DFT results

Be1 Co1 W1 (Imma, orthorhombic), (101) facet by r2SCAN -> surface energy per unit area 3.2 J m-2
Ce2 Cl6 Cs1 (C2, monoclinic) by r²SCAN+U (remark: the magnetic order is undecided) -> highest magnetic moment on any atom 1.34 μB, magnetization 0.11 T, energy gain of the FM state over the most stable alternative spin configuration 0.0 meV per magnetic atom
Ni2 Pd6 Te1 (C2/m, monoclinic) by r2SCAN -> highest magnetic moment on any atom 1.05 μB, magnetization 0.00 T, absolute spin polarisation at the Fermi level 0.00 %, energy gain of the FM state over the most stable alternative spin configuration -5.5 meV per magnetic atom
O4 S1 Te4 (P-1, triclinic), non-spin-polarized by r²SCAN+rVV10 -> volume per atom 22 Å³ per atom
B1 Sc2 (P6$_3$/mmc, hexagonal), compare: mixture by BEEF-vdW against the same mixture relaxed again -> formation energy from competing phases (BEEF-vdW) 21 meV atom⁻¹
Al1 Mn9 Nb3 Sc2 (Imma, orthorhombic), (121) facet by PBEsol -> surface energy per unit area 2.9 J m-2
Au1 Re1 Ta1 Ti1 (P4/nmm, tetragonal) by PBEsol -> formation energy from the elements -0.3 eV per atom
wurtzite CdO, type: rock salt by derived from the RPA on a second structure type (on r²SCAN's orbitals) -> absolute value of the energy difference with respect to the NaCl-type structure in the random-phase approximation 68 meV atom⁻¹